Simulation summary

DFT (r2SCAN) run on low-density a-InGaZnO4 (ρ = 5.53 g/cm³), O atom (bonded to 2 Ga and 1 Zn; 3.05 Å from the defect) at an O vacancy (charge 0; the missing O was bonded to 2 Ga and 3 Zn; nearest metals Zn at 1.7 Å, Ga at 1.7 Å, Ga at 2.3 Å, Zn at 2.4 Å and Zn at 2.5 Å) (remark: not checked against measurements; a learned potential made the glass; with the core hole its sign may differ) finished: initial-state O 1s core-level shift (CLS) from the mean O binding energy in the defect-free film = 0.03 eV, ΔEB(O 1s, initial state) with respect to the same site in the defect-free cell = 0.24 eV